formula  symmetry  system  functional  result
cubic CoGaMn2  F-43m, cubic  -  PBEsol+DMFT  largest lasting moment of a d shell in the paramagnet 3.252 μB; largest instantaneous moment of a d shell 3.482 μB
tetragonal AsB3N2  I-4m2, tetragonal  under 2.5 GPa  r²SCAN  theoretical band gap 1.15 eV
tetragonal As4Be2GeSi  I-4, tetragonal  -  r²SCAN  volume 19.3 Å³ per atom
monoclinic Se3Zr  P2_1/m, monoclinic  -3% (001) biaxial strain  SCAN+rVV10  density of states within about 0.2 eV of the Fermi level 0.086 states/eV per atom; energy relative to the unstrained cell 18.09 meV/atom; mean in-plane stress, positive in tension -4.091 GPa